Rh (rhodium metal) [Fm-3m], (111) cleavage through a layer of substitutional Ir on Rh sites, 4.0 Ir per nm² or 1 per 4 primitive cells of the plane, neutral cell, cut between atomic planes 2.19 Å apart / r²SCAN+rVV10 on r²SCAN geometries (remark: the same calculation in r2SCAN missed its lab check) / change in relaxed cleavage energy per iridium atom (energy of segregation from the crystal to the cleaved surface, negative means embrittlement): 0.12 eV / relative change in relaxed work of separation with respect to the pure crystal: 1.5 %